Compound & Symmetry & System & Functional & Remark & Result \\
\hline
PtCu2Zn3 & P4/mmm & - & r2SCAN meta-GGA & - & mean atomic volume 13.0 Å³/atom \\
ordered Mg0.375Zn0.625O & P3m1 & - & DFT (PBEsol) & - & minimum optical phonon frequency ω_min at the Γ point (imaginary modes negative) 44.57 cm-1; direction-averaged lattice contribution to the thermal conductivity at 300 K 28.28 W/(m K); lattice thermal conductivity perpendicular to the c axis at 300 K 34.24 W/(m K); lattice thermal conductivity κL along c at 300 K 16.34 W/(m K); average lattice thermal conductivity of the isotopically pure crystal at 300 K 30.61 W/(m K) \\
La2OS2 & P4/nmm & - & TASK & - & electron effective mass 0.51 m_e \\
Ti3C2N & I4/mmm & - & HSE06 hybrid DFT & - & mean atomic volume 9.7 Å³/atom \\
Nb4ZnAlC2 & P-6m2 & - & SevenNet-0 (machine-learned potential) & - & bulk modulus 145 GPa \\
La6Sb3SeS2 & C2/m & - & DFT (PBEsol) & - & D(E) averaged from about 0.4 eV below to about 0.4 eV above EF 0.456 states/eV per atom; G_VRH 35.95 GPa; polycrystalline Young's modulus (Hill) 91.55 GPa; highest Γ-point phonon frequency of the simulation cell 196.0 cm-1; mixing enthalpy with respect to P4/mmm La2SbSe and P4/mmm La2SbS -1.021 meV per atom; ν_VRH 0.273 \\
AlNiCu2 & Pmm2 & - & DFT (PBEsol) & - & electron-phonon resistivity at 300 K 5.6 μΩ·cm \\
BeCuP & F-43m & - & MACE-MPA-0+D3(BJ) (machine-learned potential) & - & bulk modulus 134 GPa \\
Zr6PtAl2 & P-62m & - & r2SCAN meta-GGA & without LO-TO splitting & highest Γ-point phonon frequency 308 cm-1 \\
AgGa3As2Se2 & P-4m2 & +2.4% biaxial strain in the (110) plane, other dimensions held & HSE06 hybrid DFT & - & minimum optical phonon frequency ω_min at the Γ point (imaginary modes negative) 37.21 cm-1 \\
TiCuAg & I4mm & - & HSE12s & - & mean atomic volume 15.7 Å³/atom \\
TiMo2SiC2 & P6_3/mmc & - & r2SCAN meta-GGA & - & formation energy per atom -0.49 eV/atom \\
La2ScSn2 & Immm & on the lattice of La2ScGe2 & DFT (PBEsol) & - & electron-phonon resistivity at 300 K 53.1 μΩ·cm \\
BaCrF6 & R-3m & pressurized to 12 GPa & r2SCAN meta-GGA & without LO-TO splitting & highest Γ-point phonon frequency 679 cm-1 \\
BAl3P3Sb & P3m1 & - & TASK & - & D(E) averaged from about 0.2 eV below to about 0.2 eV above EF 0.108 states/eV per atom \\
MgBeSn2P2As2 & P1 & (001) biaxial strain, ε∥ = +3%, ε⊥ = 0 & HSE06 hybrid DFT & - & minimum optical phonon frequency ω_min at the Γ point (imaginary modes negative) 88.40 cm-1 \\
ordered AuMg0.5Zn0.5As & P-4m2 & - & PET-OMat-S (machine-learned potential) & doubtful: it relaxed to a cell whose proportions differ from the given one's by over 8% & formation energy per atom -0.12 eV/atom \\
Ag2CaSnCl6 & R3 & - & r2SCAN+SOC & doubtful & electron effective mass 3.33 m_e \\
Al8P5Sb3 & Pm & - & HSE06 hybrid DFT & - & calculated minimum vertical band gap 1.068 eV \\
SrAg2S2 & P-3m1 & - & DFT (PBEsol) & - & mean atomic volume 21.3 Å³/atom \\
TaV2Si6 & C222 & in the unit cell of TaNb2Si6 & r2SCAN meta-GGA & - & average nearest-neighbor distance 2.562 Å; average distance from the V site to its 10 nearest neighbors 2.691 Å \\
Ca2N2F & C2/c & - & PET-MAD-S 1.6 (machine-learned potential) & - & minimum optical phonon frequency ω_min at the Γ point (imaginary modes negative) 149.3 cm-1 \\
RbCdIrBrCl5 & P1 & - & r2SCAN meta-GGA & doubtful & mh* (harmonic average over directions) 2.680 m_e \\
Sr2BN2I & R-3m & - & revTPSS & - & calculated energy band gap 2.56 eV \\
Pd2Cu2InSn & I4mm & +0.8% equibiaxial strain in (110) & DFT (PBEsol) & - & minimum optical phonon frequency ω_min at the Γ point (imaginary modes negative) 73.77 cm-1 \\
NaLa2InTe4 & P2/m & - & DFT (PBEsol) & without LO-TO splitting & highest Γ-point phonon frequency 147 cm-1 \\
InAl3P3As & Pmm2 & at 3 GPa & MN15 & - & calculated energy band gap 3.15 eV \\
LaNi2Ga & R-3m & - & r2SCAN meta-GGA & - & D(E) averaged from about 0.2 eV below to about 0.2 eV above EF 0.684 states/eV per atom; average vF 4.048 10⁵ m/s; unscreened plasma energy averaged over polarisation directions 4.863 eV; bare in-plane plasma frequency ωp,ab 5.309 eV; c-axis Drude plasma frequency 3.821 eV; directionally averaged resistivity–mean free path product 10.91 10⁻¹⁶ Ω m² \\
ordered Cs0.5Rb1.5Te & P-4m2 & - & SevenNet-l3i5 (machine-learned potential) & - & formation energy per atom -1.03 eV/atom \\
ZnNbF6 & P312 & pressurized to 20 GPa & r2SCAN meta-GGA & - & volume strain εV -18.35 % \\
Zr3ScIn2Al2 & I4mm & - & MS-B86bl & - & mean atomic volume 20.7 Å³/atom \\
Au2Zn3 & P-3m1 & - & HSE06 hybrid DFT & - & calculated energy band gap 0.00 eV \\